ZrCo6Si2Ge4 (P-6m2) by WC => ZrCo₆Ge₆–ZrCo₆Si₆ mixing energy (P6/mmm endmembers as reference) -2.046 meV atom⁻¹
Cd₂ZnS₂Se (Imm2), (0 1 0) surface plane, 6.1 Å thick layer by HSE06@PBE => E_vac − E_CBM 3.58 eV
MnIrBr₆ (C2/c) by rev-vdW-DF2 => V/N 26.8 Å³/atom
GaVGe₂ (P3m1) by PET-OMat-S (machine-learned potential) => formation energy from the elements 0.11 eV/atom